Calculated properties

Within a switching path (energies and Berry phases in r2SCAN+U), R-phase bismuth ferrite is found to have an intrinsic coercive field of 11.6 MV/cm.